Simulation summary

- La<sub>2</sub>MgCu<sub>2</sub> (space group #127): r²SCAN density 5.78 g/cm³, energy above competing phases -7 meV/atom, cohesive energy 3.65 eV/atom, states at Fermi level 0.92 per eV per atom
- NaPO<sub>3</sub>NH<sub>3</sub> (sodium hydrogen phosphoramidate) (space group #173): HSE06 theoretical least direct gap 7.06 eV
- KCo<sub>3</sub>CrO<sub>8</sub> (space group #8): r²SCAN formation energy -1.59 eV per atom
- PbGe2O6 (space group P-31m): r²SCANh formation energy -1.53 eV per atom
- TiCoH<sub>4</sub> (space group #141): r²SCAN density 4.75 g/cm³, energy above competing phases 111 meV/atom, cohesive energy 3.29 eV/atom, states at Fermi level 0.19 per eV per atom
- HfMnSb (space group #62): r²SCAN largest atomic moment 3.37 μB, magnetisation 0.00 T, size of the spin polarisation at Fermi level 0.0 %, lead of parallel spins over the best other order -45 meV per magnetic atom
- BaSr<sub>3</sub>SbI<sub>5</sub> (space group #10): r²SCAN+rVV10 density 4.25 g/cm³, cohesive energy 3.63 eV/atom
- KNiCoTe2 (space group I-4m2): r²SCAN largest atomic moment 1.92 μB, magnetisation 0.00 T, size of the spin polarisation at Fermi level 0.0 %, lead of parallel spins over the best other order -11 meV per magnetic atom
- Ca<sub>2</sub>PtAu (space group #123): r²SCAN volume 22.2 Å³ per atom
- TlMgCl<sub>3</sub> (thallium magnesium trichloride) (space group #62): r²SCAN+rVV10 formation energy -1.85 eV per atom
- LaPtPb (space group #189): PBE net magnetic moment 0.00 μB per atom
- Co<sub>2</sub>GeSi<sub>2</sub> (space group #156): r²SCAN net magnetic moment 0.00 μB per atom